Calculated properties

Calculations on Ga2InBAs3P (Cm) with MS1 yield an enthalpy of mixing ΔH_mix from the Cm end members InGa2BAs4 and InGa2BP4 of 8.722 meV atom⁻¹.
With vdW-DF2, we obtain for InGa2BAs2P2 (Cm) (remark: doubtful: it includes the strain energy of another functional's geometry) an enthalpy of mixing ΔH_mix from the Cm end members InGa2BAs4 and InGa2BP4 of 0.730 meV atom⁻¹.